First-principles data

crystal, symmetry, functional, result
ZnBeGe2N4, "I-42m, No. 121", HSE06, calculated minimum direct energy gap 3.62 eV
SrCa2(CO3)3, "P31c, No. 159", HSE06, calculated minimum direct energy gap 6.67 eV
In2Cr3O8, "C2, No. 5", HSE06, calculated minimum direct energy gap 1.84 eV; density ρ 5.92 g cm⁻³; ΔE vs. competing phases 27 meV per atom
CdBeS2, I-42d, HSE06, calculated minimum direct energy gap 3.56 eV; calculated band-gap energy (incl. SOC) 3.55 eV